1. chlorine at the coincidence-lattice interface of rhodium (111) with the nitrogen-terminated (111) face of TiN, 1 solute per 1.00 nm², 16:13 surface unit cell match, twist angle 13.9°, TiN strain -0.4% and -0.4%: r²SCAN (remark: this method missed its lab check; an idealized interface, with no sites tried inside the TiN; the host has moments that may be an artifact) Rice-Wang change in the work of separation per solute atom (negative if embrittling) (solute on the Rh fracture surface) -3.51 eV, change in the work of separation per area (solute on the Rh fracture surface) -0.56 J/m²
2. silicon-doped HfO2, monoclinic P21/c polymorph, 12.5% cation-site doping, cell and ions relaxed to zero stress, single Hf28Si4O64 SQS cell: HSE06 (remark: the monoclinic phase is strongly distorted) mean static permittivity (at fixed strain) 19.4, lowest principal static permittivity (at fixed strain) 15.1, middle principal static permittivity (at fixed strain) 19.6, highest principal static permittivity (at fixed strain) 23.4
3. wurtzite AlN, Al(N) center, charge -1, spin 1/2, about Cs symmetry, nucleus: N with 4 Al at 1.85 to 1.93 Å, 3.33 Å from the atom with the most spin, mean of 2 alike: DD-PBE0 on HSE06 geometries isotropic ¹⁴N hyperfine coupling a 3.48 MHz, axial ¹⁴N hyperfine coupling b (A∥ = a + 2b) 0.85 MHz, net spin on the atom (in its Voronoi cell) 0.014 electrons
4. TiSi2 [Cmcm], Ni(Si) center, Si 4c site with nearest-neighbor Si at 2.38 Å: r2SCAN + defect scattering theory (remark: not checked against measurements) residual resistivity in the dilute limit (averaged over directions) 45.2 μΩ cm per at.%, residual resistivity in the dilute limit (along a) 34.6 μΩ cm per at.%, residual resistivity in the dilute limit (along b) 72.7 μΩ cm per at.%, residual resistivity in the dilute limit (along c) 28.3 μΩ cm per at.%
5. 1/2[1 -1 1](3 1 0) antiphase boundary in CsCl-type RuAl: r²SCAN radius of the largest interstitial hole, to the nearest nucleus 1.77 Å
6. GaAs [F-43m], slip by 1/6[11-2] on the (111) plane, glide set, on the plane adjacent to a pre-existing intrinsic stacking fault, as in twinning: HSE06 on r2SCAN geometries (remark: not checked against measurements) unstable stacking fault energy (relaxed only along the normal, relative to the perfect crystal) 1365 mJ/m², fault energy after the whole slip (relaxed only along the normal, relative to the perfect crystal) 37.8 mJ/m²
7. amorphous InGaO_x (In/Ga = 2/1), O atom (of those within 4 Å) whose 1s level changes most at an O vacancy holding one H (charge +1): HSE06 on r2SCAN geometries (remark: such values missed their lab check; a learned potential made the glass; some sites include a lasting rearrangement of the glass) size of the quadrupole coupling C_Q of ¹⁷O (mean over 5 sites) 4.14 MHz, size of the quadrupole coupling C_Q of ¹⁷O (lowest of 5 sites) 2.73 MHz, size of the quadrupole coupling C_Q of ¹⁷O (highest of 5 sites) 5.36 MHz, scatter (1σ) of the size of the quadrupole coupling C_Q of ¹⁷O (over 5 sites) 1.21 MHz
8. acetic acid adsorbed on Si(100)-(2×1), with one F on each dimer atom, coverage 0.85 × 10¹⁴ cm⁻², molecular state: ωB97M-V//r2SCAN+rVV10 (remark: not checked against measurements; at best metastable, as a reacted form is lower in r2SCAN+rVV10) adsorption energy (negative if bound) -0.82 eV
9. clean (100)-oriented TiN surface, reaction Ru(EtCp)(dmpd) → Ru(EtCp)* + dmpd* (Ru(EtCp)(dmpd) = (2,4-dimethylpentadienyl)(ethylcyclopentadienyl)ruthenium) at a full inhibitor layer of bis(dimethylamino)dimethylsilane (bound by SiMe2(NMe2)2 → SiC4H12N* + C2H6N*; 1.1 per nm²), less one molecule per cell,, A = 1.78 nm² per cell: r2SCAN+rVV10 (remark: not checked against measurements; from a constrained structure, not a true saddle) transition-state energy (relative to the separated reactants) 1.25 eV, shift of the transition-state energy by the inhibitor (inhibited less uninhibited surface, each at its best site) 1.16 eV
10. the gas-phase dissociative ionization e⁻ + RuF(CO)2 → RuF(CO) + CO⁺ + 2 e⁻: ωB97M-V//ωB97X-D3(BJ) (remark: not checked against measurements) thermochemical threshold energy at 0 K 16.28 eV
11. amorphous In-Zn oxide (In:Zn = 5:1), O atom (bonded to 3 In and 1 Zn; 3.27 Å from the defect) at an O vacancy holding one H (charge +1; as H on metal; the missing O was bonded to 4 In and 1 Zn; nearest metals Zn at 1.9 Å, In at 2.4 Å, In at 2.6 Å, In at 2.8 Å and In at 2.8 Å): r²SCAN (remark: not checked against measurements; a learned potential made the glass; without the cell's charged background, about 0.2 eV higher per unit of positive charge; with the core hole its sign may differ) initial-state O 1s binding-energy shift (relative to its element's mean in the defect-free film) 0.08 eV, initial-state O 1s binding-energy shift (relative to the same atom without the defect) 0.22 eV
12. F adsorbed on clean Ge(100)-p(2×2) with tilted dimers, 12.5 atoms/nm², surface area of 1.28 nm² per cell: HSE06//r2SCAN+rVV10 (remark: a rebuilt layer, which a real surface needn't reach; r2SCAN+rVV10 missed its lab check on level shifts) highest occupied level of the slab (relative to vacuum) -7.62 eV, lowest unoccupied level of the slab (relative to vacuum) -6.06 eV